DFT results

TiCo₂CuAlGa (Pmm2, #25), superlattice with a 1 + 1 repeat by MS-PBEl -> density of states within about 0.4 eV of the Fermi level 0.570 states/eV per atom
MoPt₂ (I4/mmm, #139) by HSE03 -> density of states within about 0.4 eV of the Fermi level 0.549 states/eV per atom